Computed values

formula	symmetry	system	method	remark	result
RuSn5Pb3	P-62m, No. 189	-	PBEsol	doubtful: the cell and its end members may not have kept one structure	energy of mixing from RuSn8 and RuPb8 in the P-62m structure -12.82 meV/atom
CaSn2	R-3m, No. 166	-	r2SCAN	-	lattice constant a 4.486 Å; lattice constant c 31.86 Å
HfMoPt4Si6	Pm, No. 6	Ge on the Si site (next to 2 Hf, 2 Mo and 2 Pt), 1/12 substitution	r²SCAN+D3(BJ)	-	density of states within about 0.4 eV of the Fermi level 0.266 states/eV per atom
La2Cu4AlSn3	C222, No. 21	In on the Sn site (4-fold site), 1/9 substitution	PBEsol	-	density of states within about 0.4 eV of the Fermi level 0.409 states/eV per atom